## gaseous MoO2Cl, name: chlorodioxomolybdenum
ωB97M-V//ωB97X-D3(BJ) results
Mo(4d) character of the hole left by vertical ionisation: 57 %
O(2p) character of the hole left by vertical ionisation: 19 %
Mo(5s) character of the hole left by vertical ionisation: 16 %
vacated-MO fraction outside the free atoms' occupied AO shells (vertical ionization): 5 %
rms radius of the orbital vacated by ionization without geometry relaxation: 1.4 Å

## Ca5Ir in Pnma, r2SCAN structure, axes c < a < b
HSE06 results
Sharvin conductance per unit area through the (001) plane: 0.269 ×10¹⁵ S/m²
Sharvin conductance per unit area through the (100) plane: 0.268 ×10¹⁵ S/m²
Sharvin conductance per unit area through the (010) plane: 0.263 ×10¹⁵ S/m²
Sharvin conductance per unit area through the (110) plane: 0.264 ×10¹⁵ S/m²
Sharvin conductance per unit area through the (101) plane: 0.256 ×10¹⁵ S/m²
Sharvin conductance per unit area through the (011) plane: 0.270 ×10¹⁵ S/m²

## AlMe3 adsorbed on Si(100)-(2×1), with one OH and one H on each dimer, and every OH on the same side of the row, coverage 0.85 per nm², reacted: split into AlC2H7O (with OH from the surface, on O) and CH3 (on Si), 1 Al-C bond opened
rev-vdW-DF2//r2SCAN+rVV10 results
remark: not checked against measurements; counts from the monomer, though the vapour can be largely dimers; other products may be lower
adsorption energy of the reacted state relative to the gas-phase molecule (negative if exothermic): -1.74 eV

## wurtzite GaN in P63mc, vacancy of N, net spin 1 μB at charge +2 and 0 μB at charge +1
HISS results
remark: one charge is never the lowest (negative U); such values missed their lab check
emission linewidth at 0 K for electron capture by the +2 charge state: 0.43 eV

## a-SiO<sub>2</sub> with an OH site density of 4.1 sites/nm², reaction [C2H2N3]* + Ru(tmm)(CO)3 → [C2H2N3]Ru(tmm)(CO)2* + CO (Ru(tmm)(CO)3 = tricarbonyl(trimethylenemethane)ruthenium) at a full inhibitor layer of 1,2,4-triazole (bound by triazole + OH* → C2H2N3* + H2O; 3.4 per nm²), 1.45 nm² supercell
rev-vdW-DF2//r2SCAN+rVV10 results
remark: not checked against measurements; one patch of a glass that a learned potential made; the slab has a lower form
E(adsorbed products) − E(separated reactants): 0.43 eV
overall energy change of reaction from isolated reactants to isolated products: 0.59 eV

## cyclo[CCH(O)CH<sub>2</sub>CH<sub>2</sub>CCHCH<sub>2</sub>CH<sub>2</sub>]* + O* → cyclo[CCH(O)CH<sub>2</sub>CH<sub>2</sub>CCHCH<sub>2</sub>CH]* + OH* on Ir(111)
optB88-vdW//rev-vdW-DF2 results
remark: the same calculation in rev-vdW-DF2 missed its lab check
E<sub>act</sub> vs. separately adsorbed reactants: 1.02 eV

## H:Si(110) surface, neutral Sn atom on Si's site, 1.25 nm² supercell
r2SCAN+rVV10 results
Hirshfeld charge of the Sn atom (in the top atomic layer): 0.16 e
Hirshfeld charge of the Sn atom (in the second atomic layer): 0.09 e
Hirshfeld charge of the Sn atom (in the third atomic layer): 0.08 e
Hirshfeld charge of the Sn atom (in the fourth atomic layer): 0.08 e
Hirshfeld charge of the Sn atom (in the sixth atomic layer): 0.08 e

## hexagonal SrZn<sub>5</sub> in P6/mmm, #191, at the r2SCAN equilibrium geometry
r2SCAN + spin-orbit coupling + Boltzmann transport with a constant mean free path results
remark: not checked against measurements
three-axis-averaged transverse orbital Δρ/ρ(0) at Bℓ = 100 T nm (ℓ the mean free path): 2.6 %
three-axis-averaged transverse orbital Δρ/ρ(0) at Bℓ = 1000 T nm (ℓ the mean free path): 59 %
longitudinal orbital magnetoresistance Δρ/ρ at Bℓ = 100 T nm, averaged over three axes: 0.99 %
longitudinal orbital magnetoresistance Δρ/ρ at Bℓ = 1000 T nm, averaged over three axes: 17 %

## dissociative electron ionisation of an isolated H<sub>2</sub>S<sub>2</sub> molecule giving neutral HSS, H⁺ and 2 outgoing electrons, parent molecule: disulfane
ωB97M-V//ωB97X-D3(BJ) results
remark: not checked against measurements
thermodynamic energy threshold E<sub>thr</sub> at 0 K: 16.56 eV

## O3 adsorbed on amorphous Al2O3 with 7.2 F per nm², coverage 0.90 per nm², intact
RPBE-D3//r2SCAN+rVV10 results
remark: not checked against measurements; the gap nearly closes, so it's sensitive to the cell and method; one small patch, and a learned potential made the glass; the surface is metastable, as it has a lower form
ΔE<sub>ads</sub> (negative means binding): -0.51 eV

## intermediate structure of parallel bilayer MoSe<sub>2</sub> halfway between the AbA BcB and AbA CaC configurations, under +2% biaxial strain, stacking listed bottom to top, anions in uppercase
LDA results
remark: not checked against measurements
stacking energy relative to AbA BcB: 22.75 meV per unit cell
interlayer spacing d (between the facing atomic planes): 3.141 Å

## rhombohedral Sb<sub>2</sub>Te<sub>3</sub> in R-3m, #166, Ru<sub>Sb</sub> defect, Δμ<sub>i</sub> = 0 for all elements, relative to the elemental phases
rev-vdW-DF2 with HSE06 band edges results
remark: an unsure finite-size correction; not checked against measurements
energy of defect formation with the Fermi level at the gap centre: 0.57 eV
defect charge state q (E<sub>F</sub> at midgap): -1 e

## atomic H adsorbed on 4H-SiC(0001), with one OH on each top Si atom, 1.02/nm² coverage
r2SCAN+rVV10 results
remark: an idealized termination
deformation energy of the substrate: 0.00 eV
adsorbate-surface interaction energy E<sub>int</sub> at the adsorbed geometry: -0.06 eV
change in nonlocal dispersion energy on adsorption: -0.03 eV
adsorption-induced change in zero-point energy: 0.03 eV
ω<sub>max</sub> of the adsorbate (harmonic): 212 1/cm

## atomic F adsorbed on a free monolayer of h-BN, coverage 0.74 per nm²
r2SCAN+rVV10 results
remark: the gap nearly closes, so it's sensitive to the cell and method
deformation energy of the substrate: 1.77 eV
adsorbate-surface interaction energy E<sub>int</sub> at the adsorbed geometry: -3.38 eV
change in nonlocal dispersion energy on adsorption: -0.06 eV
adsorption-induced change in zero-point energy: 0.07 eV
ω<sub>max</sub> of the adsorbate (harmonic): 922 1/cm

## MoO<sub>2</sub>Cl(a) → MoO<sub>2</sub>(a) + Cl(a) on the Si-terminated (110) face of Mo<sub>3</sub>Si
harmonic transition-state theory on optB88-vdW//rev-vdW-DF2 results
remark: the same calculation in rev-vdW-DF2 missed its lab check on barriers
log10(k<sub>1</sub>/s⁻¹), forward step, T = 200 °C: 9.2
log10(k<sub>1</sub>/s⁻¹), forward step, T = 300 °C: 9.8
log10(k<sub>1</sub>/s⁻¹), forward step, T = 400 °C: 10.3
log10 of the reverse rate coefficient in s⁻¹ per surface site at 300 °C, for unit coverages of the reacting species: 9.1

## zircon (ZrSiO<sub>4</sub>), (H<sub>i</sub> + F<sub>O</sub>) complex, lowest-energy configuration for each charge state
r2SCAN results
remark: not checked against measurements
defect relaxation volume for q = 0: 2.3 Å3
dE_f/dε for biaxial strain in the (001) plane, tension positive, q = 0: -3 meV/%
dE_f/dε for uniaxial stress ∥ [100] (ε > 0 in tension, q = 0, min. over orientations): -7 meV/%
strain derivative of the defect formation energy for uniaxial stress along [100] (tensile strain positive), charge state 0, maximum over defect orientations: 5 meV/%

## disordered RuO2 layer on Ru(0001), with 3.8 OH per nm² (a model of ruthenium's native oxide), reaction OH* + H2 → H* + H2O, 1.57 nm² cell
r2SCAN+rVV10 results
remark: this method missed its lab check on barriers; one patch of a glass that a learned potential made
activation barrier from the adsorbed state: 0.54 eV
transition-state energy referenced to the reactants at infinite separation: 0.27 eV

## rearrangement of adsorbed Ta(NH<sub>2</sub>)Cl<sub>3</sub> to adsorbed Ta(HCl)(NH)Cl<sub>2</sub> on the N-terminated (10-11) surface of ε-TaN
RPBE//rev-vdW-DF2 results
remark: this method puts whole depositions too far uphill
reaction energy for separately adsorbed reactants and products: 0.87 eV

## unimolecular gas-phase decomposition of the rearranged RuOCl<sub>4</sub> monocation to RuOCl<sub>3</sub> + Cl⁺
ωB97M-V//ωB97X-D3(BJ) results
remark: not checked against measurements
reaction energy for dissociation at 0 K: 4.29 eV

## model native oxide of Cu: Cu<sub>2</sub>O(100), bridging OH coverage 5.6 per nm², reaction RuCpEt(CO)2 → Ru(C5H5)Et(CO)* + CO (RuCpEt(CO)2 = dicarbonyl(cyclopentadienyl)(ethyl)ruthenium), 1.43 nm² supercell
optB88-vdW//r2SCAN+rVV10 results
remark: not checked against measurements
E(adsorbed products) − E(separated reactants): 0.42 eV
overall energy change of reaction from isolated reactants to isolated products: 0.85 eV
desorption energy of the gaseous by-product: 0.44 eV

## SiH<sub>2</sub>F on the (110) surface of molybdenum
rev-vdW-DF2 results
remark: this method missed its lab check
energy of formation from HF(g), SiH<sub>4</sub>(g) and H<sub>2</sub>(g): -3.25 eV

## gas-phase abstraction Pt(MeCp)(CH3)3 + H → Pt(MeCp)(CH2)(CH3)2 + H2
ωB97M-V//ωB97X-D3(BJ) results
transmission coefficient κ (Eckart tunneling, highest TS, 100 °C): 4.3
transmission coefficient κ (Eckart tunneling, highest TS, 200 °C): 2.4
transmission coefficient κ (Eckart tunneling, highest TS, 300 °C): 1.8
transmission coefficient κ (Eckart tunneling, highest TS, 400 °C): 1.6

## aqueous cleavage of the Si-F bond of Si(OH)3-F by water (helped by F⁻), with 3 extra explicit water molecules and 1 M etchant, via an associative route
ωB97M-V/SMD//B3LYP-D4 results
remark: this method missed its lab check
in vacuo electronic energy contribution to the free energy of activation at 25 °C: -60.7 kJ mol⁻¹
continuum solvation contribution to ΔG‡ at 25 °C: 49.5 kJ mol⁻¹
zero-point vibrational energy (ZPVE) contribution to the Gibbs energy of activation at 25 °C: 7.1 kJ mol⁻¹
finite-temperature enthalpy correction to the Gibbs free energy barrier (without ZPVE) at 25 °C: -5.8 kJ mol⁻¹
activation entropy term −TΔS‡ at 25 °C: 64.8 kJ mol⁻¹

## one H sitting in an O vacancy of amorphous In-Zn oxide having In:Zn = 5:1, averaged over sites
r2SCAN results
remark: a learned potential made the glass; not checked against measurements; the RPA puts such levels lower in energy; leaves out sites that trap nothing, so probably too deep for the whole film; some of its traps are shallow in r2SCAN, and may ionise in a larger cell
(+/-) charge transition level below the CBM: -1.30 eV
E<sub>CBM</sub> − ε(+1/-1), with any energy-lowering hop made in each charge state: -1.46 eV

## the gas-phase dissociative electron attachment e⁻ + SiH(NHMe) → Si(NHMe) + H⁻
PBE0-D3(BJ)//ωB97X-D3(BJ) results
remark: not checked against measurements
thermodynamic energy threshold E<sub>thr</sub> at 0 K: 2.47 eV

## B1-phase GaN with Sc occupying 41.7% of cation sites, fully relaxed, single Ga<sub>28</sub>Sc<sub>20</sub>N<sub>48</sub> SQS
HSE06 on r2SCAN+rVV10 geometries results
remark: not checked against measurements
valence-band maximum relative to that of the wurtzite phase, aligned at the anions: 0.93 eV
CBM offset from the wurtzite phase with alignment at the anions: 0.12 eV

## pristine monoclinic HfO<sub>2</sub>(-111), surface O atom (bonded to 2 Hf, and to Hf of the adsorbate; level with the adsorbate-free surface's top heavy atom) beside intact adsorbed HfCl4, adsorption density 0.76 nm⁻²
PBEsol ΔSCF on r2SCAN+rVV10 geometries results
remark: its lab check passed, but had no case like this; partly dissociated, with a bond stretched by over 18%
O 1s XPS peak position on a binding-energy scale zeroed at the adsorbate-free surface's vacuum level and calibrated with one measured line: 535.76 eV
O 1s core-level shift with respect to the substrate line: 0.11 eV

## vacuum-separated ZrO<sub>2</sub> (001) slab containing 12 cation planes and constructed from the non-centrosymmetric orthorhombic structure (space group Pca2_1), P ∥ c, 1×2 cell, 1 O²⁻ moved (P− face → P+ face) per 53 Å²
r2SCAN+rVV10 results
remark: not checked against measurements
cation interlayer distance d_1,2, counted from the positive polar face: 2.572 Å
cation interlayer distance d_2,3, counted from the positive polar face: 2.511 Å
cation interlayer distance d_3,4, counted from the positive polar face: 2.511 Å
cation interlayer distance d_4,5, counted from the positive polar face: 2.537 Å
cation interlayer distance d_5,6, counted from the positive polar face: 2.537 Å
cation interlayer distance d_6,7, counted from the positive polar face: 2.540 Å

## Al-substituted anatase TiO<sub>2</sub> with 2 Al on the Ti sublattice and 1 vacancy on the O sublattice per 8 f.u., lowest arrangement found, (101) film at +2% biaxial strain, space group P-1, the ideal anatase cell's axes
r2SCAN+rVV10 results
remark: this method missed its lab check; for one orientation of the dopants; r2SCAN+rVV10 missed a lab check of how strain shifts anatase's soft mode
soft-mode frequency (E ∥ a): 289 1/cm
soft-mode frequency along the b axis: 79 1/cm
wavenumber of the soft transverse optical phonon polarised along c: 322 1/cm
soft-mode share of the a-axis lattice permittivity: 0.10
relative contribution of the soft mode to the lattice dielectric constant along b: 0.16
soft-mode fraction of the ionic dielectric tensor component ε<sub>ion</sub>,cc: 0.24

## wet-etch reaction in which aqueous OH⁻ breaks the Si-Si bond of silicon modeled as a Si(OH)<sub>3</sub>-SiH<sub>3</sub> cluster, no further explicit waters, etchant at 1 mol/L, associative path
ωB97M-V/SMD//B3LYP-D4 results
remark: this method missed its lab check; with so few waters the separated reactants lie too high, so the etchant seems too reactive
electronic energy of the product complex relative to the isolated reactants: -182.5 kJ mol⁻¹

## hexagonal HfMo<sub>2</sub> in P6<sub>3</sub>/mmc, #194, at the r2SCAN equilibrium geometry
r2SCAN results
ρ₀λ product along a (constant mean free path approximation): 14.2 ×10⁻¹⁶ Ω m²
ρ₀λ product along c (constant mean free path approximation): 16.9 ×10⁻¹⁶ Ω m²
ratio λ/⟨σ⟩ of mean free path to direction-averaged conductivity (constant λ): 15.0 ×10⁻¹⁶ Ω m²

## α-AlF<sub>3</sub>(01-12) with one extra AlF<sub>3</sub> formula unit, reaction Al* + F* + SiBr4(g) → AlBr* + SiFBr3(g) at the added Al atom (originally bonded to 5 F), 1.92 nm² surface cell
rev-vdW-DF2//r2SCAN+rVV10 results
remark: not checked against measurements
reaction energy of the ligand's uptake: -0.12 eV